{"compound": "Cd4TeSe3", "space_group": "#25", "system": "antisite tellurium on the cadmium sublattice, Wyckoff position 1a at (0, 0, 0), chemical potentials most favourable to the defect", "method": "r2SCAN+rVV10 with HSE06 band edges", "ΔE_f(q = +2) with the Fermi energy at the VBM [eV]": 0.80, "ΔE_f(q = +1) with the Fermi energy at the VBM [eV]": 1.04, "ΔE_f(q = 0) with the Fermi energy at the VBM [eV]": 1.64, "ΔE_f(q = -1) with the Fermi energy at the VBM [eV]": 3.08, "ΔE_f(q = -2) with the Fermi energy at the VBM [eV]": 4.59}
{"compound": "GdAl2Si2", "space_group": "#164", "system": "(10-10) slab, outermost layer AlSi, subsurface AlSi", "method": "r2SCAN", "vacuum work function [eV]": 4.77}
{"compound": "MgHgO2", "space_group": "#166", "system": "native mercury interstitial", "method": "r2SCAN with HSE06 band edges", "unpaired-spin count for q = +2": 0.00, "unpaired-spin count for q = +1": 1, "unpaired-spin count for q = 0": 0.00, "unpaired-spin count for q = -1": 1}
{"compound": "Rb2PtAs2", "space_group": "Cmcm", "system": "(010) surface, ending in Rb over 2 As, from the bulk band edges", "method": "HSE06", "remark": "The ionisation energy lies outside the usual range, so it may be wrong", "EA [eV]": 0.67}
{"compound": "LaPdAl2", "space_group": "Cmcm", "system": "(010) surface, ending in La over 2 Al", "method": "r2SCAN", "directionally averaged tensile surface stress [N/m]": 0.5}
{"compound": "Dy2OS2", "space_group": "#14", "system": "sulfur-site vacancy, site multiplicity 4, Wyckoff letter e, coordinates 0.42 0.22 0.47", "method": "DD-RSH-CAM", "remark": "further charges may be stable; 4f levels left out", "(2+/1+) defect level above the top of the valence band [eV]": 2.43, "(2+/1+) defect level below the bottom of the conduction band [eV]": 1.53, "(1+/0) defect level above the top of the valence band [eV]": 3.00, "(1+/0) defect level below the bottom of the conduction band [eV]": 0.95}
{"compound": "hexagonal La2O3", "system": "vacancy–germanium complex (V_La–Ge_La)", "method": "r2SCAN", "remark": "Ge_La–v_La can rearrange into a lower defect", "pair binding energy for (Ge_La-V_La)^2- formed from Ge_La^1+ + V_La^3- (> 0 is attractive) [eV]": 0.93}
{"compound": "sillenite Bi12SiO20", "system": "native oxygen interstitial", "method": "HSE06", "(2+/0) defect level above the top of the valence band [eV]": 0.82, "(2+/0) defect level below the bottom of the conduction band [eV]": 2.79, "(0/2−) defect level above the top of the valence band [eV]": 1.54, "(0/2−) defect level below the bottom of the conduction band [eV]": 2.06}
{"compound": "RuP3O9", "space_group": "P-1", "method": "r2SCAN", "calculated minimum vertical gap between the valence and conduction bands [eV]": 0.91}
{"compound": "BaTi4O9", "space_group": "#59", "system": "titanium-site aluminum, site multiplicity 4, Wyckoff letter e, coordinates 0.25 0.54 0.69", "method": "r2SCAN with HSE06 band edges", "remark": "further charges may be stable", "unpaired-spin count for q = +2": 1, "unpaired-spin count for q = -1": 0.00}
{"compound": "Pd4Sb", "space_group": "#87", "system": "(101) slab, outermost layer Pd, subsurface Pd and Sb", "method": "r2SCAN", "surface relaxation Δz of the outer Pd atoms (relative to the slab center, outward positive) [angstrom]": -0.19}
{"compound": "Cu3Nb2O8", "space_group": "#2", "system": "(112) slab, outermost layer O, subsurface O", "method": "r2SCAN", "calculated E_g,surf [eV]": 0.67}